{"compound": "tetragonal CuCoTi6", "space_group": "I4/mmm, #139", "method": "r2SCAN meta-GGA", "V/N [A^3/atom]": 15.2}